## OH⁻ + BCl₂ fragmentation channel of gas-phase BCl₂(OH)⁻
ωB97M-V//ωB97X-D3(BJ) results
remark: not checked against measurements; the ion is at best metastable
dissociation energy (T = 0 K): 4.31 eV

## the gas-phase dissociation FeCpCl⁻ → FeCp⁻ + Cl
ωB97M-V//ωB97X-D3(BJ) results
remark: not checked against measurements
dissociation energy (T = 0 K): 5.31 eV

## gas-phase dissociation GeMe3(OiPr)⁺ → GeMe3 + OiPr⁺ (rearranged)
ωB97M-V//ωB97X-D3(BJ) results
remark: not checked against measurements
dissociation energy (T = 0 K): 0.95 eV

## anion dissociation (SnHCl₃⁻ → SnCl₃⁻ + H, gas phase)
ωB97M-V//ωB97X-D3(BJ) results
remark: not checked against measurements
dissociation energy (T = 0 K): 0.70 eV

## gas-phase dissociation GaMe2(nBu)⁺ → GaMe(nBu) + CH3⁺
ωB97M-V//ωB97X-D3(BJ) results
remark: not checked against measurements
dissociation energy (T = 0 K): 5.02 eV

## Ir + O⁻ dissociation channel of gas-phase IrO⁻
ωB97M-V//ωB97X-D3(BJ) results
remark: not checked against measurements; includes a large, rough spin-orbit shift
dissociation energy (T = 0 K): 4.96 eV

## [GeF₄(PH₃)]⁻ (loose complex) → F⁻ + GeF₃(PH₃) in the gas phase
ωB97M-V//ωB97X-D3(BJ) results
remark: not checked against measurements
dissociation energy (T = 0 K): 3.34 eV

## fragmentation of gaseous SbFCl⁺ to SbF⁺ and a neutral Cl atom
ωB97M-V//ωB97X-D3(BJ) results
remark: not checked against measurements
dissociation energy (T = 0 K): 3.44 eV

## gas-phase dissociation Sn(CH2Ph)Cl3⁺ → SnCl3 + CH2Ph⁺
ωB97M-V//ωB97X-D3(BJ) results
remark: not checked against measurements
dissociation energy (T = 0 K): 1.00 eV

## gas-phase bond cleavage in FeOF₂⁻ yielding FeF₂ + O⁻
ωB97M-V//ωB97X-D3(BJ) results
remark: not checked against measurements; unsure, as CCSD(T) disagrees; the double hybrid and the other functionals disagree
dissociation energy (T = 0 K): 4.21 eV

## the gas-phase dissociation SiCl3(OiPr)⁺ → SiCl3⁺ + OiPr
ωB97M-V//ωB97X-D3(BJ) results
remark: not checked against measurements
dissociation energy (T = 0 K): 2.80 eV

## the gas-phase dissociation MoCl4(NMe2)⁻ → MoCl3(NMe2)⁻ + Cl
ωB97M-V//ωB97X-D3(BJ) results
remark: not checked against measurements; far from the other functionals
dissociation energy (T = 0 K): 3.66 eV